Calculated properties

HfGe2Si3N8 (space group #8) / PET-OMat-S (machine-learned potential) (remark: doubtful: the cell and its end members may not have kept one structure) / Ge3Si3N8–Hf3Si3N8 mixing energy (Imm2 endmembers as reference): 70.87 meV/atom